Fe3Co4Ge2 (P-3m1, trigonal)
functional: DFT-r2SCAN
nearest neighbours (Fe–Co): 2.45 Å
nearest neighbours (Co–Ge): 2.46 Å

Cs2YNpO6 (R-3m)
functional: DFT-r2SCAN
nearest neighbours (Np–O): 2.01 Å
nearest neighbours (Y–O): 2.24 Å
nearest neighbours (Cs–O): 3.02 Å

LaFe4Zn8 (I4/mmm)
functional: DFT-r2SCAN
nearest neighbours (Fe–Fe): 2.49 Å
nearest neighbours (Fe–Zn): 2.55 Å
nearest neighbours (Zn–Zn): 2.68 Å
nearest neighbours (La–Zn): 3.09 Å

Y3In3TiTe8 (R-3m, rhombohedral)
functional: r²SCAN+rVV10
nearest neighbours (Ti–Te): 2.86 Å
nearest neighbours (Y–Te): 3.05 Å
nearest neighbours (In–Te): 3.26 Å

Cu8Ag (I4/mmm, tetragonal)
functional: DFT-r2SCAN
nearest neighbours (Cu–Cu): 2.51 Å
nearest neighbours (Ag–Ag): 2.62 Å

KAgPuTeSe2 (P2_1/m, monoclinic)
functional: r²SCAN+rVV10
nearest neighbours (Ag–Se): 2.68 Å
nearest neighbours (Ag–Te): 2.81 Å
nearest neighbours (Pu–Se): 2.84 Å
nearest neighbours (K–Se): 3.31 Å

Tl2Se2O5 (P1, triclinic)
functional: DFT-r2SCAN
nearest neighbours (Se–O): 1.66 Å
nearest neighbours (Tl–O): 2.53 Å

Sc3NiAu2 (P4/mmm, tetragonal)
functional: DFT-r2SCAN
nearest neighbours (Sc–Ni): 2.77 Å
nearest neighbours (Sc–Au): 2.91 Å